First-principles data

When C on O's site next to In on Hf's site in monoclinic HfO2 (space group P21/c) (charge 0, spin 1/2, on the O site with 3 Hf at a mean 2.08 Å, about C1 symmetry, nucleus: O with 3 Hf at 2.13 to 2.18 Å and 1 In at 2.42 Å, 2.87 Å from the atom with the most spin) is calculated with DFT-HSE06, the isotropic ¹⁷O hyperfine coupling a is -5.37 MHz, the axial ¹⁷O hyperfine coupling b (A∥ = a + 2b) is -2.69 MHz, the net spin on the atom (in its Voronoi cell) is 0.018 electrons, the net s spin on the atom (in its PAW sphere) is 0.001 electrons and the net p spin on the atom (in its PAW sphere) is 0.011 electrons. When an O atom (bonded to 1 In, 1 Ga and 2 Zn; 3.80 Å from the defect) at interstitial H (charge +1; as a hydroxyl; nearest metals Zn at 2.3 Å, Ga at 2.5 Å, Ga at 2.6 Å, In at 2.6 Å and In at 2.9 Å) in non-crystalline In–Ga–Zn oxide with [In]:[Ga]:[Zn] = 2:1:3 is calculated with LAK on r2SCAN geometries (remark: such values missed their lab check; a learned potential made the glass), the quadrupole coupling C_Q of ¹⁷O is 2.27 MHz. When Zn on Al's site near the interface of amorphous Al2O3 on amorphous InGaZn4O7 (0.9 Å into the amorphous Al2O3 from interface 2, at a site bonded to 5 O) is calculated with DFT-r2SCAN (remark: one site in one model; shallow levels aren't counted), the stable charge across the gap of amorphous InGaZn4O7 is -1 e. We ran r2SCAN+rVV10 on the etch step CCl4(g) → CCl3 (on 2 Ga) + Cl (on 1 Ga), where the CCl3 is held only through its Cl, with no bond from its C to the surface (CCl4 breaking its C-Cl bond) on uncovered GaN (101̄0) crystal face (computational cell spanning 0.99 nm² in the surface plane) (remark: a structure isn't fully relaxed; so low a frequency is only rough) and found that its lower bound on the transition state's imaginary frequency is 74 cm-1.